DFT results

CsCdTlF4 [I4mm] | PET-MAD-S 1.6 (machine-learned potential) (remark: without LO-TO splitting) | highest zone-center phonon 415 cm⁻¹